Computed values

DFT-r2SCAN run on diamond cubic Si (Fd-3m), Al on Si's site next to interstitial O, charge -1 (remark: such values missed their lab check; one k-point can split like atoms by about 0.3 eV; the frozen core may make Si's shifts 10 to 20% too large) finished: initial-state Si 2p core-level shift (CLS) in binding energy vs. pristine bulk, mean over 2 atoms 4.1 Å from the defect centre = -0.19 eV, Si 2p initial-state CLS (binding-energy scale, perfect-crystal reference) of one atom at a distance of 4.2 Å from the defect centre = -0.43 eV, initial-state Si 2p core-level shift (CLS) in binding energy vs. pristine bulk, mean over 2 atoms 4.3 Å from the defect centre = -0.33 eV
a collision-limit estimate on ωB97M-V//PBE0-D3(BJ) run on gas-phase reaction Nb(CF3)Cl4 → NbCl4 + CF3 (remark: not checked against measurements) finished: common logarithm of an upper bound on the high-pressure-limit rate constant in s⁻¹ at 200 °C = 4.3, common logarithm of an upper bound on the high-pressure-limit rate constant in s⁻¹ at 300 °C = 6.8, common logarithm of an upper bound on the high-pressure-limit rate constant in s⁻¹ at 400 °C = 8.6
ωB97X-D3(BJ) run on gaseous Sn(SiH3)4⁻, doublet, anion of: tetrakis(silyl)tin finished: Hirshfeld charge of the tin atom = -0.08 e, least positive Hirshfeld charge on one silyl ligand = -0.27 e, most positive Hirshfeld charge on one silyl ligand = -0.19 e, Sn Hirshfeld spin population = 0.31, lowest Hirshfeld spin population on one silyl ligand = 0.01, highest Hirshfeld spin population on one silyl ligand = 0.33
PBEsol (partly with r2SCAN force constants) + T-matrix and Boltzmann transport run on periclase (magnesium oxide), vacancy on the O sublattice, q = +2, defect density 1×10²⁰ cm⁻³, without phonon-carrier scattering (remark: the same calculation in r2SCAN missed its lab check on dopants that give free carriers; the defect's scattering is probably a little low; a lower structure may have been missed; this charge state may not be the stable one) finished: phonon thermal conductivity at 300 K with mean free paths limited to 20 nm by boundary scattering = 16.5 W/mK, phonon thermal conductivity at 300 K with mean free paths limited to 100 nm by boundary scattering = 25.6 W/mK, phonon thermal conductivity at 300 K with mean free paths limited to 1000 nm by boundary scattering = 34.1 W/mK